Simulation summary

With LAK on r2SCAN geometries, we obtain for an O atom (bonded to 1 In, 1 Ga and 1 Zn at 1.81 to 2.08 Å) in amorphous phase of In-Ga-Zn-O with 3:2:1 cation stoichiometry (undefected host, quenched structure no. 1) (remark: such values missed their lab check; a learned potential made the glass) a C_Q(¹⁷O) of 3.66 MHz.